Computed values

ZrPtS3Te in P3m1, no. 156; optB86b-vdW; calculated occupied-unoccupied gap: 0.091 eV
WCl2Br2 in Immm, no. 71, neutral Br monovacancy (V_Br) (site 1 of 2), 30-atom supercell; HSE06; calculated occupied-unoccupied gap: 0.000 eV
Ba2CuBiO6 in I4/mmm, no. 139, substitutional Au on the Cu site (Au_Cu), on 1 of 4 sublattice sites; HSEsol; calculated occupied-unoccupied gap: 0.130 eV
Na3AlAs2 in Ibam, no. 72, neutral As monovacancy (V_As), 48-atom supercell; HSE06+SOC; calculated occupied-unoccupied gap: 0.708 eV; cell spin magnetic moment: 1 μB; largest single-site spin moment (m_max): 0.037 μB
ordered W0.25Mo0.75 in Fm-3m, no. 225, substitutional Fe on the Mo site (Fe_Mo) (next to 4 Mo and 4 W), 16.7% Fe-doped; optPBE-vdW (remark: doubtful: the moment doesn't fit the electron count, so bands are partly filled on this k-mesh); calculated occupied-unoccupied gap: 0.000 eV
ordered In0.4Al0.6P0.4As0.6 in Cm, no. 8, neutral antisite Al on the P sublattice (Al_P) (next to 4 Al), 30-atom supercell; PBEsol; calculated occupied-unoccupied gap: 0.000 eV
RaO in Fm-3m, La substituting for Ra, 1 in 16; DD-r2SCANH; calculated occupied-unoccupied gap: 0.000 eV
PbCdSn2S4 in Pm, neutral S vacancy (next to 4 Pb and 2 Sn), 32-atom cell; PBEsol0; calculated occupied-unoccupied gap: 0.712 eV